* Ag2HfS2Se in C2/m, -2% [010] uniaxial strain: HSE06 hybrid DFT longest Se bond length in the first coordination shell 3.127 Å, mean transverse strain ε_trans 0.733 %
* Mo3S4Se2 in Cm, pressurized to 2 GPa: HSE06+D3 longest Se bond length in the first coordination shell 2.499 Å, ΔV/V -4.601 %